Simulation summary

When the sulfur–vacancy complex (S_C–V_Si) in 4H-SiC (P63mc) (4H polytype, charge +1, spin 3/2, on the hexagonal site of Si and the quasi-cubic site of C, about Cs symmetry) is calculated with PBEsol on HSE06 geometries (remark: a state with opposed spins is lower; the ground state is unsure), the total net spin on carbon atoms is 2.63 electrons, the total net spin on sulfur atoms is 0.12 electrons and the total net spin on silicon atoms is 0.25 electrons.